DFT results

Within r2SCAN, an O atom (bonded to 1 In, 1 Ga and 1 Zn; to 1 In, 2 Ga and 1 Zn without the defect; 1.29 Å from the defect) at an O vacancy (charge +2; the missing O was bonded to 2 In and 1 Zn; nearest metals In at 2.2 Å, Ga at 2.4 Å, Zn at 2.7 Å, Ga at 3.0 Å and In at 3.0 Å) in glassy InGaZnO4 (remark: such values missed their lab check; a learned potential made the glass) is found to have a quadrupole coupling C_Q of ¹⁷O of 4.50 MHz and a field-gradient asymmetry η of 0.32.
A Ga atom (with a share of the trapped electrons; neighbours O at 1.89, 1.93 and 1.96 Å; nearest metal In at 2.83 Å; 1.55 Å from the defect) at an O vacancy (charge 0; the missing O was bonded to 1 In, 2 Ga and 1 Zn; nearest metals Ga at 1.5 Å, In at 1.9 Å, Zn at 2.0 Å, Ga at 2.4 Å and In at 3.2 Å) in amorphous oxide with a metal composition of In:Ga:Zn = 2:1:3 was studied in r2SCAN (remark: a learned potential made the glass), where its gain of s electrons in the atom's sphere (relative to the same atom without the defect) equals 0.10.
A surface Zr atom (bonded to 6 O, and to Cl of the adsorbate; 1.6 Å below the adsorbate-free surface's top heavy atom; one of 2 alike) beside reacted Si(nPr)Cl3 (split into C3H7Cl2Si (on O and Zr) and Cl (on Zr)) on monoclinic ZrO2(-111) hydroxylated to 4.5 bridged OH groups/nm² (adsorbed at a surface density of 0.75 × 10¹⁴ per cm²) was studied in r²SCAN ΔSCF on r²SCAN+rVV10 geometries (remark: its lab check passed, but had no case like this; its calibration, in a metal, may not carry over; other products may be lower; less sure for a transition metal in a compound), where its core-level Zr 3d5/2 binding energy (from the vacuum level of the adsorbate-free surface, calibrated to one measured line) equals 186.20 eV.
Within LC-ωPBE-D3(BJ)/SMD//B3LYP-D4 with no outer waters and a literature proton hydration energy, [VO(C2HO4)(OH)(H2O)2]⁺(aq) = [VO(C2O4)(OH)(H2O)2](aq) + H⁺(aq) (ligand, in any protonation state: oxalate) (remark: the same calculation in ωB97M-V/SMD missed its lab check; the method's mean absolute error on like measurements is 4.1 log units) is found to have a pKa at 25 °C of -9.3.
The reaction O-H* + Mo(MeCp)(CO)2(NO) → O-Mo(CO)2(NO)* + MeCpH (Mo(MeCp)(CO)2(NO) = dicarbonyl(methylcyclopentadienyl)(nitrosyl)molybdenum) on methylated amorphous SiO2 (a model of SiOCH), with 2.8 Si-CH3 and 1.4 OH per nm² (1.45 nm² cell, gas at 10 Pa) was studied in transition-state theory on r²SCAN+rVV10 (remark: this method missed its lab check on sticking probabilities; one patch of a glass that a learned potential made; the slab may have a lower form), where its Arrhenius activation energy of the reaction from the adsorbed state (250 °C) equals 1.19 eV, its log10 of the prefactor of the reaction from the adsorbed state in s⁻¹ (250 °C) equals 12.5, its log10 of the rate constant of the reaction from the adsorbed state in s⁻¹ (250 °C) equals 1.0, its log10 of the reverse rate constant in s⁻¹ (250 °C) equals 8.7 and its log10 of the reaction probability per collision (250 °C) equals -11.2.
the reactant complex of the gas-phase protolysis Rh(acac)(cod) + HI → Rh(cod)I + Hacac (singlet; Hacac: acetylacetone (enol), acac: acetylacetonate, cod: 1,5-cyclooctadiene) was studied in ωB97X-D3(BJ), where its entropy at 298 K and 1 bar relative to the separated reactants equals -140.9 J/(mol K), its Rh-H distance (additional bond between the two reactants) equals 1.95 Å, its Rh-H Mayer bond order (additional bond between the two reactants) equals 0.14 and its total Hirshfeld charge on the first reactant's atoms equals 0.12 e.
Ca on In's site in bixbyite In2O3 [Ia-3] (charge +1, spin 1, on the In site with 6 O at a mean 2.18 Å, about Ci symmetry, nucleus: Ca with 6 O at 2.28 to 2.37 Å, part of the defect, 2.37 Å from the atom with the most spin) was studied in DD-PBE0 on HSE06 geometries (remark: a lower, rearranged state exists), where its quadrupole coupling eQVzz/h of ⁴³Ca equals -4.72 MHz and its net spin on the atom (in its Voronoi cell) equals -0.006 electrons.
A Zn atom (bonded to 5 O; 2.49 Å from the defect) at interstitial H (charge +1; as a hydroxyl; nearest metals Zn at 2.5 Å, In at 2.5 Å, In at 2.6 Å, Ga at 2.7 Å and In at 3.1 Å) in amorphous oxide with a metal composition of In:Ga:Zn = 2:1:1 was studied in r2SCAN (remark: such values missed their lab check; a learned potential made the glass), where its quadrupole coupling C_Q of ⁶⁷Zn equals 13.7 MHz and its field-gradient asymmetry η equals 0.56.